Computed values

crystal  case  method  remark  decadic logarithm of the uptake rate ratio r(Cu(111))/r(SiO2) at 250 °C  decadic logarithm of the uptake rate ratio r(Cu(111))/r(SiO2) at 350 °C
clean Cu(111) vs. amorphous SiO2 with 4.1 OH/nm²  initial uptake of Hf(NO3)4 after the inhibitor aniline (100 Pa; a full layer wherever it stays), precursor pressure of 10 Pa  transition-state theory on optB88-vdW//r2SCAN+rVV10 (no better than guessing on published processes)  r2SCAN+rVV10 missed its lab check on sticking probabilities; first steps on ideal surfaces, not a film's selectivity; one patch of a glass that a learned potential made; the slab has a lower form; this approach missed its lab check on selectivity; uptake on Cu(111) is rough  2.4  3.0